Simulation summary

Cr$_{2}$UO$_{6}$ (space group P-31m)
functional: r2SCAN+U
avg. Bader vol. (Cr): 7.5 Å³
avg. Bader vol. (U): 14.2 Å³
avg. Bader vol. (O): 11.9 Å³